First-principles data

- MoPdTi2 (P4/mmm, no. 123): hybrid DFT (HSE06) (remark: without LO-TO splitting) highest zone-center phonon frequency 306 cm-1
- CoSiTa (P4_2/mmc, no. 131): TASK density of states within about 0.4 eV of the Fermi level 0.579 states/eV per atom
- Ni3Pt5 (I-4m2, no. 119): DFT-PBEsol formation energy -0.05 eV/atom
- CdCoRhTi (I-4m2, no. 119), on the lattice of TiRhCoIn: DFT-PBEsol density of states within about 0.4 eV of the Fermi level 0.498 states/eV per atom
- Mn5Ni (Amm2, no. 38): RPA@r2SCAN formation energy 0.03 eV/atom
- ordered In0.4Al0.6As0.2Sb0.8 (Cm, no. 8): PET-OMat-S+D3(BJ) (machine-learned potential) volume 29.9 Å³/atom
- Cr2Pd3Pt3 (Fmmm, no. 69), spins alternating (010) planes: DFT (r2SCAN) density of states within about 0.4 eV of the Fermi level 1.192 states/eV per atom, largest spin moment on one atom 3.354 μB
- In4Ga2AlP7 (R3m), +1% uniaxial strain along [1-100], other dimensions held: DFT-PBEsol hole mass (harmonic mean over directions) 0.183 m_e, energy relative to the unstrained cell 0.865 meV/atom, uniaxial stress, positive in tension 1.265 GPa
- O8S2ScTl (P-3m1, no. 164): hybrid DFT (HSE06) computed smallest direct gap 6.253 eV
- Cu6Nb2PtTi (P4mm, no. 99): SCAN computed band gap 0.00 eV
- Mn2As2O7 (C2/m), no spin: DFT (r2SCAN) energy relative to the ferromagnetic start 2542 meV per Mn atom
- AuPTe (Cm, no. 8), +2.4% uniaxial strain along [010]: MGGAC density of states within about 0.2 eV of the Fermi level 0.244 states/eV per atom
- Co5FeZn2 (I4/mmm, no. 139): DFT-PBEsol density of states within about 0.2 eV of the Fermi level 0.814 states/eV per atom, spin polarisation near the Fermi level -52.87 %, largest spin moment on one atom 2.578 μB
- Al3S2 (R-3m): DFT-PBEsol (remark: without LO-TO splitting) highest zone-center phonon frequency 358 cm-1
- NbRe2Se2Te4 (P3m1): r2SCAN+rVV10 formation energy -0.22 eV/atom
- Ag2CaS4Si (Pmn2_1, no. 31), +1.5% biaxial strain in the (001) plane: DFT-PBEsol median energy of the optical transitions 5.502 eV, energy relative to the unstrained cell 2.228 meV/atom, mean in-plane stress, positive in tension 1.107 GPa